Simulation summary

crystal, space group, system, theory, remark, result, experiment
WAs, I41md, "(110) surface, 5.9 Å film", DFT-LDA, -, surface energy σ 1.61 J/m2, -
Al1 Ga1 In2 O6, Cm, -, r²SCAN+D4, -, m_e* 0.25 mₑ, -
Ge4 Mo1 V1, P21/m, -, PET-OMat-S (machine-learned potential), -, formation energy per atom -0.13 eV per atom, -
Ga5 In3 Se8, -, 2D sheet, r²SCAN+D4, doubtful, directional harmonic mean hole mass ⟨1/m_h*⟩⁻¹ 3.734 mₑ, -
rocksalt barium sulfide(001) surface, Fm-3m, 9.6 Å film, r²SCAN, -, ionization potential 4.37 eV, "BaS (cubic, Fm-3m): ionisation energy 4.9 eV (298 K, photoelectric threshold)"
β-sodium disulfide, -, "point defect S(i)[0], under +1% of biaxial strain in the (0001) plane, 32-atom cell, Na-rich", r²SCAN+D3(BJ), doubtful: it includes the strain energy of another functional's geometry, E_f 2.75 eV, -
Ge3 Si5, Pm, "point defect Xe(i)[0], 32-atom cell", GGA-PBEsol, -, greatest distance moved by any host atom 1.638 Å, -
Cd4 Se5 Zn1, Cm, -, GGA-PBE, doubtful: it includes the strain energy of another functional's geometry, formation energy per atom -0.62 eV per atom, -
TiP-type hafnium phosphide(11-20) surface, P63/mmc, 5.4 Å film, PET-OMat-S (machine-learned potential), -, surface energy σ 1.68 J/m2, -
TaNb3Se8, P2/m, "neutral Se vacancy (site 2 of 4), 24-atom cell, from the pure elements", GGA-PBEsol, -, E_f 3.01 eV, -
Be2 Ca1 Ge2(100) surface, P4/nmm, 8.1 Å film, PBEsol+D3(BJ), -, density of states within about 0.2 eV of the Fermi energy 0.258 states/eV per atom, -
ruthenium, -, "film with its surfaces parallel to the (001) planes, about 10 Å thick, with Mo for the outermost Ru", GGA-PBE, -, vacuum work function 4.73 eV, -